Computed values

Ti5Ta4Sn4C6 in P3m1 by GGA-PBEsol -> E_f -0.72 eV atom⁻¹
Sm2Tc3Ga in P63/mmc by GGA-PBEsol -> E_f -0.23 eV atom⁻¹